First-principles data

Q: What does r2SCAN+D3(BJ) give for C substituting for N in Ca4N2ClI (space group R-3m) (1 in 8)?
A: The net spin magnetisation per cell is 1 μB and the maximum site-projected spin moment is 0.667 μB.